{"formula": "Y4SbSe3", "sg": "I4/mmm", "case": "wavelength: 633, thickness: 10", "xc": "DFT (PBEsol)", "smallest eigenvalue of the plasma frequency tensor [eV]": 4.80, "second-largest principal plasma energy ħω_p as a fraction of the largest": 1, "spectral width of the transparent region above the lowest plasmon frequency [eV]": 0.00, "R at 633 nm [%]": 16, "negative of the ratio of the real to the imaginary part of the permittivity at 633 nm": 0.00, "CIELAB lightness": 51}